First-principles data

ZrO2, tetragonal, S.G. P42/nmc, 12.5% of cation sites occupied by Ce, polar-phase (001) in-plane lattice, ε_∥ = 0%, this phase in its lowest-energy epitaxial orientation, single quasirandom Zr28Ce4O64 supercell / DFT (r2SCAN) (remark: not checked against measurements) / short lattice constant of the pseudocubic cell: 5.123 Å / pseudocubic lattice parameter b_pc, with a_pc ≤ b_pc ≤ c_pc: 5.133 Å / max(a_pc, b_pc, c_pc): 5.323 Å
reaction CFBrI(g) + e⁻ → CFBr⁺(g) + I⁻(g) + e⁻ / CCSD(T)//ωB97X-D3(BJ) (remark: not checked against measurements) / thermochemical threshold at 0 K: 8.14 eV
polar o-phase (Pca21) Hf0.5Zr0.5O2 (100) film with 6 layers of metal ions and vacuum on both sides, polar direction c, Hf/Zr/Hf/Zr plane sequence, each surface loses 2 O per 26 Å² cell and gains 2 F per O lost / PBEsol on r2SCAN+rVV10 geometries (remark: not checked against measurements) / surface energy (mean of both faces, relative to the crystal and free HF and H2O at 0 K): -1.02 J/m2 / ΔE vs. bulk m-phase (P21/c) and free HF and H2O at 0 K: -216.8 meV per cation / bulk energy of the parent phase with respect to monoclinic P21/c bulk: 55.2 meV per cation / ΔE per O → 2 F exchange vs. the bare slab (HF in, H2O out, negative if favorable): -2.045 eV / vacuum level of the positively polarized surface relative to the negatively polarized surface: -0.09 eV
TiN (Fm-3m, No. 225), freestanding 0.98-nm-diameter nanowire oriented along the [110] direction, 24 atoms per unit cell, composition Ti12N12 / PBEsol on rescaled r2SCAN geometries (remark: a lower magnetic state may have been missed) / Fermi-level DOS per atom: 0.355 states/(eV atom)
gas-phase ligand exchange Si(CH3)3(N(CH3)2) + Al(CH3)3 → Si(CH3)4 + Al(N(CH3)2)(CH3)2 / transition-state theory with Eckart tunneling on r2SCAN-D4//ωB97X-D3(BJ) (remark: not checked against measurements) / common logarithm of the high-pressure limiting rate coefficient in cm³ molecule⁻¹ s⁻¹ at 100 °C: -26.4 / common logarithm of the high-pressure limiting rate coefficient in cm³ molecule⁻¹ s⁻¹ at 200 °C: -24.4 / common logarithm of the high-pressure limiting rate coefficient in cm³ molecule⁻¹ s⁻¹ at 300 °C: -23.1 / common logarithm of the high-pressure limiting rate coefficient in cm³ molecule⁻¹ s⁻¹ at 400 °C: -22.2
Si4O5N2 (amorphous), reaction Si-N + HF → Si-F + H-N of one molecule with one Si-N bond, N bound to 3 Si is displaced from Si with 1 O and 3 N ligands, at a single representative 1.71 Å bond forming Si–N–Si angles of 113° and 119° / PBE0-D3(BJ) on r2SCAN+rVV10 geometries (remark: not checked against measurements; a learned potential made the glass) / pre-reactive complex energy relative to the separated reactants (free molecule and empty glass): -0.42 eV
initially bare bixbyite In2O3(111), after replacing 3.4 O per nm² by 2 Cl each, 1.78 nm² cell / r2SCAN+rVV10 (remark: a rebuilt layer, which a real surface needn't reach; from a provisional projection) / mean ICOHP of the intact In–O back bonds before modification, for surface In bonded to 2 Cl of the added atoms: -3.55 eV / mean ICOHP per intact In–O back bond in the modified surface, surface In carrying 2 added Cl: -3.56 eV
inverse perovskite Ti3InC, at the r2SCAN equilibrium geometry / r2SCAN+SOC + Boltzmann transport with a constant mean free path (remark: the same calculation in r2SCAN missed its lab check) / effective carrier density derived from the magnitude of the averaged Hall coefficient at 295 K: 2.81 ×10²² cm⁻³ / Hall mobility at 295 K normalized to a 1 nm mean free path: 1.34 cm² V⁻¹ s⁻¹